Computed values

- ScGeO in P4/nmm, Cl substituting for O, 1 in 8: LDA electronic DOS in a window of about ±0.4 eV centered on the Fermi energy 0.217 states/eV per atom
- tetragonal Cu3Zn in I4/mmm, Cd_Zn, 1 out of 9: r2SCAN energy of substitution 0.69 eV
- BaAg2GaSn in P4/nmm, (100) surface, 11.8 Å film: r2SCAN+SOC work function 3.58 eV
- monoclinic HfZr2Se2Te4 in Cm, 2D slab, 1-layer: LDA (remark: doubtful) work function 5.02 eV
- Ta3CN2 in P-6m2, O substituting for C, 1 in 8: PBEsol energy of substitution -4.03 eV
- LiTl2TiCl6, film, in (10-10) orientation,, approximately 12 Å thick, indexed in the ordered unit cell, with F on the outermost Cl sites: PBEsol+DMFT largest long-lived d-shell local moment in the paramagnetic state 0.991 Bohr magnetons, max. instantaneous d moment 1.364 Bohr magnetons
- orthorhombic La2Pt4Ga3Si in C222, Ge_Ga (5-fold site), 1 out of 9: optPBE-vdW (remark: doubtful: it includes the strain energy of another functional's geometry) energy of substitution 0.08 eV
- rhombohedral BaMo6Te8 in R-3, neutral Vac_Mo, pure-element reservoirs, 30-atom supercell: HSE06 (remark: doubtful: it includes the strain energy of another functional's geometry) E_f 2.32 eV